Computed values

According to r²SCAN, Ga$_4$Pt$_4$Sc$_3$ [Immm] has a Drude plasma frequency of 3.89 eV, a √⟨v_F²⟩ of 4.02 ×10⁵ m/s, an electrical resistivity times electron MFP of 15.1 ×10⁻¹⁶ Ω m², an ω$_p$,min of 3.02 eV, a largest intraband plasma frequency of 5.01 eV and a ρλ product along the best axis of 8.73 ×10⁻¹⁶ Ω m². At the r2SCAN+U level, Cu$_3$Fe$_4$O$_{12}$Yb [Im$\bar{3}$] shows a Drude plasma frequency of 0.30 eV, a √⟨v_F²⟩ of 0.52 ×10⁵ m/s, an electrical resistivity times electron MFP of 343 ×10⁻¹⁶ Ω m² and a transport spin polarization P$_t$ of -30 %. According to r²SCAN, In$_2$Pd$_3$Sc$_3$Sn [Amm2] has a Drude plasma frequency of 3.05 eV, a √⟨v_F²⟩ of 3.82 ×10⁵ m/s, an electrical resistivity times electron MFP of 21.7 ×10⁻¹⁶ Ω m², an ω$_p$,min of 1.84 eV, a largest intraband plasma frequency of 4.49 eV and a ρλ product along the best axis of 10.6 ×10⁻¹⁶ Ω m². According to r²SCAN, La3RuPd2 [P4/mmm] has a Drude plasma frequency of 3.78 eV, a √⟨v_F²⟩ of 5.11 ×10⁵ m/s, an electrical resistivity times electron MFP of 18.9 ×10⁻¹⁶ Ω m², an ω$_p$,min of 3.56 eV, a largest intraband plasma frequency of 4.20 eV and a ρλ product along the best axis of 17.4 ×10⁻¹⁶ Ω m². At the r²SCAN level, Ba$_2$In$_6$Pd$_3$ [P$\bar{6}$2m] shows a Drude plasma frequency of 3.87 eV, a √⟨v_F²⟩ of 5.95 ×10⁵ m/s, an electrical resistivity times electron MFP of 20.8 ×10⁻¹⁶ Ω m², an ω$_p$,min of 3.54 eV, a largest intraband plasma frequency of 4.45 eV and a ρλ product along the best axis of 15.1 ×10⁻¹⁶ Ω m². According to r²SCAN, Ti3VAl2C2 [P3m1] has a Drude plasma frequency of 3.14 eV, a √⟨v_F²⟩ of 3.31 ×10⁵ m/s, an electrical resistivity times electron MFP of 19.9 ×10⁻¹⁶ Ω m², an ω$_p$,min of 2.05 eV, a largest intraband plasma frequency of 3.56 eV and a ρλ product along the best axis of 16.4 ×10⁻¹⁶ Ω m². According to r²SCAN, MgPt$_6$Sc [P4/mmm] has a Drude plasma frequency of 5.37 eV, a √⟨v_F²⟩ of 4.47 ×10⁵ m/s, an electrical resistivity times electron MFP of 8.40 ×10⁻¹⁶ Ω m², an ω$_p$,min of 5.00 eV, a largest intraband plasma frequency of 5.55 eV and a ρλ product along the best axis of 7.99 ×10⁻¹⁶ Ω m². According to r²SCAN, NSZr$_4$ [I4$_1$md] has a Drude plasma frequency of 3.35 eV, a √⟨v_F²⟩ of 3.81 ×10⁵ m/s, an electrical resistivity times electron MFP of 17.8 ×10⁻¹⁶ Ω m², an ω$_p$,min of 2.78 eV, a largest intraband plasma frequency of 4.27 eV and a ρλ product along the best axis of 11.3 ×10⁻¹⁶ Ω m².